Task: estimate the GGA-PBE result for ErRe2Fe10 (Immm) (remark: 4f levels left out).
Answer: calculated Eg sampled on the k-grid (possibly larger than the full-zone gap, set to 0 when less than 0.1 eV) 0.00 eV

Q: What does GGA-PBE give for SrMgCl4 (P4/mmm)?
A: The heat of formation is -2.02 eV per atom.

Q: What does MACE-MPA-0 (machine-learned potential) give for TaNb3Se8 (P2/m)?
A: The average volume per atom is 22.3 Å3/atom.

Q: What does WC give for a sheet of VSnSe4 (uniaxially strained in-plane by +1%, normal to a shortest lattice vector) (remark: doubtful)?
A: The net spin moment is 0.13 μB/atom.